Task: estimate the r2SCAN ΔSCF on r2SCAN+rVV10 geometries result for a Cl atom (bonded to Mo; one of 2 alike) of intact adsorbed MoOCl4 on (2×2) phase of fcc-site O on Ir(111) at 1/4 ML coverage (surface coverage 0.98 nm⁻²) (remark: not checked against measurements; at best metastable, as a reacted form is lower).
Answer: core-level Cl 2p3/2 binding-energy shift (relative to Cl bonded to Mo in gaseous MoOCl4, after adding the adsorbate-free surface's work function) -2.76 eV, initial-state part of the Cl 2p3/2 shift (relative to Cl bonded to Mo in gaseous MoOCl4, after adding the adsorbate-free surface's work function) -0.76 eV and final-state (screening) part of the Cl 2p3/2 shift (relative to Cl bonded to Mo in gaseous MoOCl4, after adding the adsorbate-free surface's work function) -2.00 eV

Task: estimate the rev-vdW-DF2//r2SCAN+rVV10 result for the reaction O-H* + AlMe3 → O-AlMe2* + CH4 (first ligand exchange) on dried amorphous SiO2, with strained, exposed Si and 1.4 free OH per nm² (1.45 nm² cell) (remark: r2SCAN+rVV10 missed its lab check on barriers; one patch of a glass that a learned potential made).
Answer: activation barrier (from the adsorbed state) 0.32 eV, transition-state energy (relative to the separated reactants) -0.55 eV and reverse barrier (from the adsorbed products) 1.70 eV

Q: What does r2SCAN ΔSCF on r2SCAN+rVV10 geometries give for a Ta atom (in a molecule with no bond to the surface; bonded to 5 N) of intact adsorbed Ta(NMe2)5 on clean (110)-oriented NiAl surface (surface coverage 1.08 nm⁻²) (remark: its lab check passed, but had no case like this; its calibration, in a metal, may not carry over; a charge-transfer final state, so the main line may lie higher; less sure for a transition metal in a compound)?
A: The core-level Ta 4f7/2 binding energy (from the Fermi level, calibrated to one measured line) is 24.27 eV.

Task: estimate the r2SCAN+rVV10 result for Mg at the coincidence interface of Cu(111) with two sheets of 2H-MoS2 (1.04 nm² of interface per solute atom, surface cell ratio 19:12, relative rotation 6.6°, residual MoS2 strain -0.2% / -0.2%) (remark: not checked against measurements; an idealized interface, with no sites tried inside the MoS2).
Answer: segregation energy from a substitutional site in bulk Cu (negative if bound) (most stable site) -0.30 eV

Task: estimate the PBEsol on HSE06 geometries result for Al on Ge's site next to P on Ge's site in α-quartz GeO2 in P3121 (charge +1, spin 1/2, about C1 symmetry, nucleus: Ge with 4 O at 1.72 to 1.83 Å, 1.83 Å from the atom with the most spin) (remark: HSE06, which gave the structure, may spread the hole too far; the isotropic part lacks core polarization).
Answer: isotropic ⁷³Ge hyperfine coupling a 10.7 MHz and axial ⁷³Ge hyperfine coupling b (A∥ = a + 2b) 0.25 MHz

Q: What does rev-vdW-DF2 give for the band of the rock of CH3 bonded to Al (the lower in wavenumber of 2 such; one mode per cell) at the reacting site after the step AlMe3 → AlMe2* + Me* on bare Ru(0001) (1.0 nm² cell) (remark: not checked against measurements; the product may have lower forms)?
A: The infrared intensity (per cell, field normal to the surface) is 1.3 km/mol.

Task: estimate the HSE06 result for a pair made of C on the O site and Si on the Al site in alpha-aluminium oxide in R-3c (charge 0, spin 1/2, about C1 symmetry, nucleus: C with 1 Si at 1.80 Å and 3 Al at 1.92 to 2.04 Å, part of the defect and with the most spin).
Answer: principal ¹³C hyperfine value (smallest in size) -27.4 MHz, principal ¹³C hyperfine value (middle in size) -27.6 MHz, principal ¹³C hyperfine value (largest in size) 170 MHz and core-polarization part of the isotropic ¹³C hyperfine coupling -73.4 MHz

Task: estimate the RPBE//rev-vdW-DF2 result for the reaction TiCpCl3* → TiCl3* + (Cp)* on Si-terminated C54-TiSi2(111) precovered with 7.3 CH3 per nm² (supercell area of 1.36 nm²) (remark: the surface itself rearranges; counts from the reactant's rearranged layer; the top may be too high, as its layer is in a higher form than the reactant's; may include a further rebuilding of the surface; only an estimate, as no saddle converged).
Answer: energy of the transition state relative to the gas-phase reactant 4.14 eV and energy of the transition state less that on the clean surface, both relative to the gas 2.04 eV

Q: What does PBEsol give for Sr- and Ta-codoped o-HfO2 (Pca2₁), Sr at 6.25% and Ta at 12.5% of the cation sublattice (fully relaxed, single Hf26Ta4Sr2O64 SQS)?
A: The mean static permittivity (at fixed strain) is 25.3, the static permittivity along the long axis a (at fixed strain) is 21.6, the static permittivity along b (at fixed strain) is 29.3 and the static permittivity along the polar axis c (at fixed strain) is 25.1.

Task: estimate the PBEsol on HSE06 geometries result for interstitial Mo in wurtzite gallium(III) nitride in P63mc (charge +2, spin 1, about Cs symmetry, nucleus: Ga with 3 N at 1.81 to 2.07 Å, 1 Mo at 2.31 Å and 1 Ga at 2.73 Å, 2.31 Å from the atom with the most spin).
Answer: quadrupole coupling eQVzz/h of ⁶⁹Ga -81.9 MHz and net spin on the atom (in its Voronoi cell) 0.003 electrons

Q: What does ωB97X-D3(BJ) give for the transition state of the gas-phase protolysis W(NH2)3Cl3 + NH3 → W(NH2)4Cl2 + HCl (singlet path, step 2 of 2)?
A: The magnitude of the imaginary frequency is 226 cm-1 and the total Hirshfeld charge on the first reactant's atoms is -0.04 e.

Task: estimate the detailed balance with unit sticking on optB88-vdW//rev-vdW-DF2 result for Al(acac)Cl2 adsorbed on Al/Cu-terminated η2-CuAl(001) (axes b < c < a) (acac: acetylacetonate) (remark: the same calculation in rev-vdW-DF2 missed its lab check on binding energies).
Answer: log10 of the desorption rate constant in s⁻¹ (200 °C) -7.9, log10 of the desorption rate constant in s⁻¹ (300 °C) -3.1 and log10 of the desorption rate constant in s⁻¹ (400 °C) 0.2

Task: estimate the PBEsol result for the band of the Si-N stretch of NH bonded to Mo and Si (mixed with the Mo-N stretch of NH bonded to Mo and Si; the lower in wavenumber of 2 such; one mode per cell) at the reacting site after the step N-H* + MoO2Cl2 → N-MoO2Cl* + HCl on Si(100)-(2×1), with one NH2 and one H on each dimer, and every NH2 on the same side of the row (1.2 nm² cell) (remark: not checked against measurements; the product may have lower forms; rough, from few k-points).
Answer: infrared intensity (per cell, summed over both in-plane directions) 3.5 km/mol

Task: estimate the harmonic transition-state theory on optB88-vdW//rev-vdW-DF2 result for the cleavage of adsorbed SiH3N(CH3)2 to adsorbed SiH2N(CH3)2 plus adsorbed H on Ru/Si-terminated CsCl-type RuSi(110) precovered to 6.2 CO per nm² (supercell area of 0.97 nm²) (remark: the same calculation in rev-vdW-DF2 missed its lab check on clean surfaces' barriers; the surface itself rearranges; an adsorbed state may be short-lived; may be too fast, as any rise to the separated fragments isn't counted).
Answer: log10 of the forward rate constant in s⁻¹ (200 °C) 7.0, log10 of the forward rate constant in s⁻¹ (300 °C) 8.1 and log10 of the forward rate constant in s⁻¹ (400 °C) 8.8

Task: estimate the PW6B95-D3(BJ)//ωB97X-D3(BJ) result for the gas-phase abstraction Sc(MeCp)3 + OH → Sc(cyclo[C(CH2)CHCHCHCH])(MeCp)2 + H2O (remark: the same calculation in ωB97M-V missed its lab check on activation energies; the saddle lies below the separated products).
Answer: activation enthalpy at 298 K (from separated reactants, doublet path) -168.1 kJ/mol

Q: What does harmonic transition-state theory on rev-vdW-DF2 give for splitting of SiH2CH3* into co-products CH3* and SiH2* on the (111) face of platinum (remark: this method missed its lab check on barriers; the path may rise further; only an estimate, as no saddle converged; further bonds break past the saddle)?
A: The log10 of the forward rate constant in s⁻¹ (200 °C) is 11.9, the log10 of the forward rate constant in s⁻¹ (300 °C) is 11.9, the log10 of the forward rate constant in s⁻¹ (400 °C) is 11.9 and the log10 of the backward rate constant in s⁻¹ (300 °C, per site at unit coverages) is 7.2.